When a neutral vacant Hg site (VHg) (next to 1 S and 3 Se) in Hg4SSe3 [Pmm2] (32-atom supercell) is calculated with r²SCAN, the mean outward relaxation of the nearest neighbours around the defect is -0.216 Å and the greatest distance moved by any host atom is 0.267 Å. When Nb4VGa3 [I4/mcm] is calculated with r²SCAN, the lattice parameter a is 10.18 Å, the unit-cell parameter c is 4.997 Å, the theoretical density is 8.100 g/cm³, the average nearest-neighbor distance is 2.623 Å and the minimum nearest-neighbour distance is 2.499 Å. When wolframite-type FeMoO4 [P2/c] is calculated with HSE, the total magnetic moment per atom is 0.67 μB per atom. We ran rVV10 on rhombohedral graphite (C) [R-3m] and found that its computed E_gap (HOMO-LUMO) is 0.000 eV. We ran HSE06+D3(BJ) on Al2B4N5P [P1] and found that its computed largest energy gap near the Fermi level is 2.685 eV and its computed E_gap (HOMO-LUMO) is 2.685 eV. We ran HSE on Mg2Cd2Zn4Te5Se3 [Pm] and found that its mixing enthalpy with respect to R3m MgCdZn2Te4 and R3m MgCdZn2Se4 is 11.72 meV/atom. When Ge on the Si site (GeSi) (site 5 of 5) in TaW4Si10 [I4/mmm] (x_Ge = 10%) is calculated with GGA-PBEsol, the DOS within ~0.4 eV of EF is 0.183 states/eV per atom. When a neutral Mo-on-W antisite in WMo2C3 [P-62m] (36-atom cell) is calculated with GGA-PBEsol, the DOS within ~0.4 eV of EF is 0.214 states/eV per atom.